Calculated properties

crystal, symmetry, case, method, remark, electron effective mass m* [m_0]
Al2 Bi1 Lu1 O6, R3, +1.2% biaxial strain in the (0001) plane, DFT (PBE), -, 0.46
Pb2MgSe2Te, P-3m1, +2.4% uniaxial strain along [0001], DFT-LDA, doubtful: the gap is so narrow that the bands may be inverted, 0.20
Bi1 Ga1 O4, P3_121, -, DFT (PBEsol), -, 0.40
HfO2, P42/nmc, -, r2SCAN meta-GGA, -, 0.78